Computed values

HSE06@PBE gives Zn3Cs2N2Se [P6/mmm, hexagonal] (at 3 GPa) a calculated band gap Eg of 1.29 eV.
SevenNet-0 (machine-learned potential) predicts that iridium platinum oxide (IrPtO4) [Cmmm, orthorhombic] (remark: without LO-TO splitting) has a highest phonon wavenumber at q = 0 (without LO–TO splitting) of 707 cm-1.
r²SCAN gives Al2Rh [P4/mmm] (on the lattice of Al2Cu) a density of states within about 0.2 eV of the Fermi energy of 0.379 states/eV per atom and an average Fermi velocity of 7.870 10⁵ m/s.
LDA gives Cd2SbPTe6 [Cm, monoclinic] a density of states within about 0.2 eV of the Fermi energy of 0.389 states/eV per atom.